1. lithium cobalt chromium oxide (Li₂CoCr₃O₈) in No. 2: PBE+U maximum spin magnetic moment on a single atom 2.930 μB
2. La3Ni3Bi4 in I-43d: DFT (PBE) magnetic moment 0.00 μ_B/atom